Formula, Space group, System, Method, Remark, Result
non-crystalline In2O3, -, "O atom (neighbours In at 2.01 Å (which has 5 O), In at 2.06 Å (5 O), In at 2.12 Å (6 O); 2.94 Å from the defect) at an O vacancy (charge +2; the missing O was bonded to 4 In; nearest metals In at 2.5 Å, In at 2.6 Å, In at 2.6 Å, In at 2.8 Å and In at 3.3 Å), spectral broadening 1 eV, measured ZnO peak used as the energy calibration standard", r2SCAN with half a core hole, such values missed their lab check; a learned potential made the glass, oxygen K-edge XAS onset (0.25 Mb cross-section threshold) 531.40 eV; centre of gravity of the oxygen K-edge X-ray absorption spectrum over 528–548 eV 538.63 eV; oxygen K-edge absorption peak energy (1st of 4 peaks) 533.7 eV; photon energy of O K-edge absorption peak 2 of 4 537.3 eV; O K-edge XAS peak energy E_peak (3rd of 4) 539.5 eV; energy position of peak 4 of 4 in the O K-edge X-ray absorption near-edge structure 547.3 eV
"Mo(110)-(2×1)-O (θ = 1/2, 3-fold hollow sites)", -, "surface Mo atom (bonded to O and 10 Mo, and to N of the adsorbate; 1.0 Å below the adsorbate-free surface's top heavy atom) beside intact adsorbed NH3, surface coverage 0.89 nm⁻²", PBEsol ΔSCF on r2SCAN+rVV10 geometries, -, "EB(Mo 3d5/2) (EF = 0, calibrated to one experimental line) 228.08 eV; Mo 3d5/2 binding energy shift relative to the substrate peak 0.19 eV"
the second intermediate in the aqueous cleavage of the Si-O bond of Si(OH)2F-OSi(OH)3 (a cluster model of SiO2) by water (helped by NH3), -, "3 further explicit waters, etchant at 1 mol/L, associative path; at this point: adduct", ωB97M-V/SMD//B3LYP-D4, -, WBI of the Si–O bond to the leaving group 0.52; IAO charge on the central Si atom 1.91 e; IAO partial charge of the leaving oxygen atom -1.03 e
non-crystalline In–Ga–Zn oxide with [In]:[Ga]:[Zn] = 3:1:2, -, "O atom (bonded to 1 In and 3 Zn; 3.84 Å from the defect) at an O vacancy (charge +2; the missing O was bonded to 1 In, 1 Ga and 2 Zn; nearest metals Zn at 2.0 Å, Zn at 2.3 Å, In at 2.6 Å, Ga at 2.6 Å and In at 3.3 Å)", r2SCAN, "such values missed their lab check; a learned potential made the glass; the sign means little, as η is near 1", C_Q (e²qQ/h) of ¹⁷O 2.07 MHz; quadrupole asymmetry parameter η 0.93
"one Ta atom on an ideal, vacancy-free GaS ML membrane (freestanding)", -, at the lowest-energy site, r2SCAN+rVV10, a lower state that displaces an atom of the sheet isn't counted, vertical distance from the sheet midplane 0.00 Å; electrons lost by Ta according to Bader charge analysis 0.71 e; Ta magnetic moment (Hirshfeld) 0.56 μB; N↑ − N↓ 1 μB; nearest-neighbor Ta–Ga distance 2.56 Å; nearest-neighbor Ta–S distance 2.86 Å
the reaction Mo(CH3C(CH2)(CH3)N)* → Mo* + CH3C(CH2)(CH3)N* on Si-terminated Mo5Si3(110), -, -, rev-vdW-DF2, this method missed its lab check, activation energy from the adsorbed reactant 0.94 eV
the gas-phase reaction Zr(iBu)(NMe2)3 → Zr(NMe2)3 + iBu, -, -, a collision-limit estimate on r2SCAN-D4//PBE0-D3(BJ), not checked against measurements, log10 of the upper-bound first-order rate constant (s⁻¹) in the high-pressure limit at 200 °C -9.3; log10 of the upper-bound first-order rate constant (s⁻¹) in the high-pressure limit at 300 °C -4.2; log10 of the upper-bound first-order rate constant (s⁻¹) in the high-pressure limit at 400 °C -0.5
"2-atom Mo cluster on bare Si0.5Ge0.5(100), with buckled dimers (p(2×2))", -, "lowest-energy structure found, unreacted with the surface", rev-vdW-DF2, the same calculation in r2SCAN+rVV10 missed its lab check; an atom lies within the surface; rests on an intact structure that is metastable against reacting with the surface, "formation energy per atom with respect to bulk metal 1.75 eV; per-atom atomisation energy of the adsorbed cluster into gas-phase atoms, leaving the clean slab 5.01 eV"
asymmetric Σ3 [1-10] tilt boundary of a (11-1)/(-1-15) bicrystal of bcc Ta, -, -, r2SCAN, -, closest Ta-Ta approach 2.58 Å
gas-phase reaction GeF4(NMe3) → GeF4 + NMe3, -, -, PBE0-D3(BJ), -, d(Ge-N) to the leaving ligand in the reactant 2.131 Å; total Mayer-Wiberg bond order to the leaving ligand 0.41; relaxed force constant of the dissociating bond 94 N/m; net Bader charge on the leaving group in the reactant 0.21 e; vertical electronic dissociation energy (unrelaxed fragments) 192 kJ/mol
monoclinic hafnia, P2_1/c, "F_O–C_O pair, charge +2, spin 1/2, on the O site with 3 Hf at a mean 2.08 Å and the O site with 3 Hf at a mean 2.08 Å, about C1 symmetry, nucleus: O with 4 Hf at 2.12 to 2.25 Å, 3.19 Å from the atom with the most spin", HSE06, -, "isotropic part of the ¹⁷O hyperfine tensor -6.54 MHz; axial component of the ¹⁷O hyperfine tensor, (A∥ − A_iso)/2 -2.12 MHz; ¹⁷O quadrupolar coupling constant CQ -0.87 MHz; η 0.54; net spin within the atom's Voronoi cell 0.018 electrons; s contribution to the site's PAW-sphere spin magnetisation 0.001 electrons"
"N–Mo pair (neutral atoms, isolated)", -, lowest-lying electronic state obtained, scalar-relativistic r2SCAN, -, ε_HOMO(R = 0.15 Å) -3.00 eV; ε_HOMO(R = 0.2 Å) -3.03 eV; ε_HOMO(R = 0.25 Å) -5.33 eV; ε_HOMO(R = 0.3 Å) -4.98 eV; ε_HOMO(R = 0.35 Å) -4.45 eV; ε_HOMO(R = 0.4 Å) -3.99 eV
rock-salt ZrN, Fm-3m, "vanadium (V, which isn't a vacancy) on Zr's site", PBEsol, not checked against measurements, "diagonal component of the isotropic elastic dipole tensor, P11 = P22 = P33 (positive for lattice expansion) -8.7 eV"
silicon (Si), -, "v_Si–In_Si pair, Q = -1, S = 1, symmetry ≈ D3d", PBEsol on HSE06 geometries, such values missed their lab check; not corrected for spin contamination; values under 150 MHz may be the supercell's, electron spin dipole-dipole part of the fine-structure parameter D 126 MHz; magnitude of the transverse zero-field splitting from dipolar spin-spin coupling alone 0.00 MHz
gas-phase dissociative ionization e⁻ + IrMe(CO)3 → Ir(CO)3 + CH3⁺ + 2 e⁻, -, -, B2GP-PLYP-D3(BJ)//ωB97X-D3(BJ), not checked against measurements, "Eth (thermochemical, 0 K) 12.60 eV"
"a single Pt adatom on bare NiSi(010), in the setting Pnma, whose b is the shortest axis", -, including any reaction with the surface, r2SCAN+rVV10, "this method missed its lab check; may include a change of the surface itself; it reacts with the surface, and a lower structure may well be missing; the thin slab distorts; the surface is metastable, as it has a lower form", Eb = E_slab + E_atom − E_slab+atom 7.11 eV